First-principles data

Task: estimate the r²SCAN+rVV10 result for SrAgSBr [R-3m].
Answer: quadrupole coupling size (Br) 0.435 MHz and highest NQR line (Br) 0.217 MHz

Task: estimate the r²SCAN result for Sn5O2(PO4)2 [P-1].
Answer: electron mass (at 3° from [110]) 0.51 m_e and electron mass (at 3° from [1−10]) 0.80 m_e

Task: estimate the r²SCAN result for D019 Fe3Ga.
Answer: states at the Fermi level per eV per atom of its element (Fe 3d) 0.50, states at the Fermi level per eV per atom of its element (Ga 4s) 0.038 and states at the Fermi level per eV per atom of its element (Ga 4p) 0.29

Task: estimate the r²SCAN shifted to the HSE06 gap result for hexagonal AgF [P63/mmc].
Answer: calculated onset above band gap 0.46 eV, onset of direct absorption at 10 per μm 3.66 eV, direct absorption at 589 nm 0.00 per μm and efficiency of an ideal solar cell 0.5 μm thick by direct absorption 14.0 %